Simulation summary

Formula	Symmetry	Functional	Lattice constant a [Å]	Lattice constant c [Å]	Density [g/cm³]	Mean distance to the nearest neighbour [Å]	Shortest distance between two atoms [Å]
Co$_{8}$Si	I4/mmm, no. 139	r2SCAN	7.450	3.521	8.490	2.460	2.442